Simulation summary

We ran HSE06 + spin-orbit coupling on electrons in Rb2TiBr6 (Fm-3m) and found that its Seebeck coefficient at 300 K (doping 1e+18 per cm³) is -731 μV/K, its Seebeck coefficient at 300 K (doping 1e+19 per cm³) is -532 μV/K, its Seebeck coefficient at 300 K (doping 1e+20 per cm³) is -335 μV/K and its Seebeck coefficient at 300 K (doping 1e+21 per cm³) is -145 μV/K.

When Cs2Li14Pb3O14 (Immm) is calculated with r2SCAN, the electronic permittivity is 3.62, the ionic permittivity is 7.02, the refractive index is 1.90, the birefringence is 0.073, the reflectance below the gap is 0.097 and the electronic polarisability is 42.2 Å³ per formula unit.

When BaY2CuO5 (Pnma) is calculated with r2SCAN, the highest phonon frequency is 606 cm-1, the highest longitudinal phonon frequency at gamma is 606 cm-1, the mean phonon frequency is 287 cm-1, the Debye temperature of the mean phonon frequency is 550 K, the widest phonon gap is 0 cm-1 and the zero point energy is 53.4 meV/atom.

When BaSrCaSeO6 (F-43m) is calculated with r2SCAN, the strongest Raman line is 745 cm-1, the strongest Raman line percent of area is 50, the strongest Raman line efficiency is 160 ×10⁻⁹ per cm per sr, the total Raman efficiency is 310 ×10⁻⁹ per cm per sr and the mean electronic permittivity is 3.73.

We ran r2SCAN on AgWSbO6 (P-31c) (at 300 K) and found that its median speed (heat carriers along the worst direction) is 1.1 km/s and its median lifetime (heat carriers along the worst direction) is 5.8 ps.

When conduction-band electrons in ZnAlAsS (R3m) is calculated with HSE06 + spin-orbit coupling, the Seebeck coefficient at 600 K (doping 1e+18 per cm³) is -381 μV/K, the Seebeck coefficient at 600 K (doping 1e+19 per cm³) is -194 μV/K and the Seebeck coefficient at 600 K (doping 1e+20 per cm³) is -84 μV/K.

When ScMo2O7F (P2/c) is calculated with r2SCAN, the static dielectric constant is 15.

When K3Mn2F7 (I4/mmm) is calculated with r2SCAN+U and HSE06, the highest polar longitudinal frequency is 496 cm-1.